With r2SCAN+rVV10//rev-vdW-DF2, we obtain for *Al(CH3)2ClI → *Al(CH3)2Cl + *I on Al3Ta(110) (Al-terminated) (remark: this method puts whole depositions too far uphill) a reaction energy E_rxn, non-interacting separate adsorbates of -0.49 eV.
With ωB97M-V//r2SCAN+rVV10, we obtain for the reaction NH2* + EtOH → OEt* + NH3 (EtOH = ethanol) on non-crystalline Si3N4 with 4.3 surface NH2 and 4.3 surface NH per square nanometer (1.16 nm² supercell) (remark: not checked against measurements; its edge-sharing tetrahedra may be unusually reactive; one patch of a glass that a learned potential made; the slab has a lower form) an E(adsorbed products) − E(separated reactants) of -1.27 eV, an overall energy change of reaction from isolated reactants to isolated products of -0.75 eV and an energy cost of desorbing the volatile by-product of 0.51 eV.
Calculations on the elementary step SiI(CH3)3* + * → SiI(CH3)2* + CH3* on Cu(111) with rev-vdW-DF2 (remark: not checked against measurements; an adsorbate has partly split) yield a reaction energy E_rxn, non-interacting separate adsorbates of 0.25 eV.
Calculations on the elementary step MoO(C2H4)Cl3* + * → MoOCl3* + C2H4* on Mo(110) with rev-vdW-DF2 (remark: this method puts whole depositions too far uphill) yield a reaction energy E_rxn, non-interacting separate adsorbates of -0.85 eV.
Calculations on the etch step ClF3(g) → Cl (on 3 Co) + 3 F (each on 3 Co) (ClF3 breaking its Cl-F bond) on bare cobalt (0001) facet (0.84 nm² surface cell) with rev-vdW-DF2//r2SCAN+rVV10 (remark: not checked against measurements) yield a reaction energy ΔEr from the isolated reactants to the product of -9.08 eV.
Calculations on the reaction Mo(MeCp)(CO)2(NO) → Mo(MeCp)(CO)(NO)* + CO* (Mo(MeCp)(CO)2(NO) = dicarbonyl(methylcyclopentadienyl)(nitrosyl)molybdenum) on clean (0001) surface of ruthenium (1.01 nm² supercell) with r2SCAN+rVV10 (remark: not checked against measurements) yield a ΔE_rxn (separated reactants → adsorbed products, surface annealed) of -5.41 eV.
With HSE06-D3(BJ)//r2SCAN+rVV10 with a CCSD(T) cluster correction, we obtain for the reaction O-SiH2I* + H → O-SiHI* + H2 (hydrogen abstraction by a radical; following O-H* + SiH2I2 → O-SiH2I* + HI; the grafted Si is bonded to one O of the surface) on α-cristobalite SiO2(101) with a single-silanol density of 4.9 nm⁻² (1.63 nm² supercell) (remark: not checked against measurements) a ΔE from infinitely separated reactants to infinitely separated products of -0.62 eV, an energy of the adsorbed products relative to the separated reactants, prior to desorption of -0.72 eV and an energy change on desorption of the product molecule (adsorbed → gas) of 0.10 eV.
Calculations on the reaction CN* → C* + N* on Si-terminated C49-TiSi2(021) (axes a < c < b) with r2SCAN+rVV10//rev-vdW-DF2 (remark: not checked against measurements) yield a reaction energy E_rxn, non-interacting separate adsorbates of -1.43 eV.